Computed values

LDA run on CaO2 (space group C2/c), (010) facet, 3.5 Å film (remark: doubtful: it includes the strain energy of another functional's geometry) finished: surface energy γ = 1.1 J m⁻²
MS-PBEl run on CdPb4S5 (space group I4/m), (100) facet, 9.2 Å film finished: EA = 3.2 eV
HSE06 run on Sn6CuAu3Pd2 (space group C2/m) (remark: doubtful: it includes the strain energy of another functional's geometry) finished: E_f = -0.3 eV/atom
r2SCAN run on ZrTaIr2Si2 (space group P21/m), Mo substituting for Ta, 1 in 4 finished: substitution energy E_sub = 0.8 eV
MS-B86bl run on V3W3N4 (space group P4mm), (110) surface, 8.2 Å film (remark: doubtful: it includes the strain energy of another functional's geometry) finished: surface energy γ = 1.7 J m⁻²
PET-OMat-S (machine-learned potential) run on Ni6RhCoRu8 (space group Cm) finished: volume = 13 Å^3/atom
LDA run on Ga5P2As2Sb (space group C2), (100) facet, 13.4 Å film finished: EA = 4.1 eV
PBEsol run on Sn6Au3Pd (space group P3m1), (11-20) facet, 9.0 Å film finished: work function φ = 4.5 eV
r²SCAN0 run on ilmenite-type SnZnO3, tungsten incorporated on the zinc sublattice (WZn), 1 in 8 (remark: doubtful: the result may have an error that comes from the set-up or the analysis) finished: maximum local spin moment = 1.143 μB
PBEsol run on ErPd2Sn (space group Fm-3m), (110) surface, 7.1 Å film finished: work function φ = 3.6 eV
LDA run on GaCuZrGe (space group P4/nmm), neutral copper antisite on the zirconium site (CuZr), 32-atom cell, from the pure elements (remark: doubtful: it includes the strain energy of another functional's geometry) finished: defect formation enthalpy ΔHf = 3.2 eV
PET-MAD-S 1.6 (machine-learned potential) run on Al7P4Sb3 (space group R3) finished: arithmetic mean of the Voigt and Reuss shear moduli = 37.74 GPa, Young's modulus (Voigt–Reuss–Hill average) = 94.89 GPa, stiffness matrix element C11 = 122.0 GPa, stiffness matrix element C12 = 40.07 GPa, stiffness matrix element C13 = 32.56 GPa, stiffness matrix element C33 = 131.6 GPa
HSE06 run on PtK2Sb2 (space group Cmcm), (010) facet, 14.5 Å film finished: VBM depth below vacuum = 2.9 eV
PBEsol run on Ga2Zr5HfO2 (space group Amm2) finished: volume = 16 Å^3/atom
PBEsol run on TiRu5Al4 (space group P4/mmm), (110) surface, 8.5 Å film finished: calculated energy band gap = 0.0 eV
r²SCAN+D3(BJ) run on TaZr3Se7Te (space group Cm), freestanding sheet, 2 layers finished: work function φ = 5.1 eV
LDA run on AlGa2AsSb2 (space group P2), phosphorus incorporated on the antimony sublattice (PSb) (site 3 of 3), 1 in 8 (remark: doubtful: it includes the strain energy of another functional's geometry) finished: substitution energy E_sub = -0.5 eV
r2SCAN run on Pd4PtMg (space group Cmmm), (010) facet, 11.6 Å film finished: mean distance to the closest neighbouring atom = 2.731 Å, film thickness t from the outermost nuclear positions = 9.663 Å, shortest interatomic distance = 2.714 Å
r²SCAN+rVV10 run on ordered MoSe1.5Te0.5 (space group R3m), neutral molybdenum vacancy (VMo) (next to 6 Se), 24-atom cell finished: mean radial displacement of the defect's first coordination shell (positive outward) = 0.006 Å, maximum host-atom displacement = 0.051 Å
HSE03 run on YbHg2 (space group P6/mmm) finished: density of states within about 0.2 eV of the Fermi energy = 0.432 states/eV per atom, Fermi velocity averaged over the Fermi surface = 6.222 10⁵ m/s
OFR2 run on Ca2Pt3CuAs4 (space group P-4m2), neutral Cu-on-As antisite (site 1 of 3), 30-atom cell, from the pure elements (remark: doubtful: it includes the strain energy of another functional's geometry) finished: defect formation enthalpy ΔHf = 0.6 eV
rSCAN run on Tl3SbAs2Te6 (space group C2/m) finished: calculated energy band gap = 0.4 eV
r²SCAN+rVV10 run on W4Ti (space group I4/m) finished: volume = 16 Å^3/atom
PBEsol run on Np (space group P4/nmm), (100) facet, 6.8 Å film finished: work function φ = 3.6 eV